Calculated properties

With r²SCAN+rVV10, we obtain for Ca4Bi2O9 (P-3c1) a net moment of 0.0 μB per atom. With HSE06, we obtain for MgIn2GeN4 (I-42m) a net moment of 0.0 μB per atom. Calculations on In5Bi3 (I4/mcm, No. 140) with GGA-PBEsol yield a net moment of 0.0 μB per atom. Calculations on MgCdO2 (R-3m) with r²SCAN yield a net moment of 0.0 μB per atom. With r²SCAN, we obtain for C6Te2F12 (P2_1/c, No. 14) a net moment of 0.0 μB per atom. With r²SCAN, we obtain for Hf2N (Pnnm, No. 58) a net moment of 0.0 μB per atom. With r²SCAN, we obtain for Y4AsTe3 (Cmmm, No. 65) a net moment of 0.0 μB per atom. With r²SCAN, we obtain for UCoNi (Imma, No. 74) a net moment of 0.0 μB per atom. Calculations on CuNi3O6 (R3) with r²SCAN yield a net moment of 0.1 μB per atom. Calculations on YNb3O9 (Pmc21) with r²SCAN yield a net moment of 0.0 μB per atom. With r²SCAN, we obtain for Tb3P2Se (P-3m1) (remark: 4f moments left out) a net moment of 0.0 μB per atom. Calculations on Cu2MgGeTe4 (I-42m) with r²SCAN+rVV10 yield a net moment of 0.0 μB per atom.